## TiN/o-HfO2/TiN stack in short circuit ((001)-oriented Pca2_1 film, N-terminated (111) electrodes), 8 cation planes thick, rock-salt TiN strained to fit the film, abrupt single-domain model, polarization counted from cubic fluorite, at the interface that the polarization points away from
r2SCAN+rVV10 results
remark: not checked against measurements; an electrode reconstructed; the film reconstructed here
surface density of contacts between the film's Hf and the electrode's Ti: 14.0 per nm²
minimum distance between Hf in the film and Ti in the electrode: 3.07 Å
mean contact distance d(Hf_film–Ti_electrode): 3.54 Å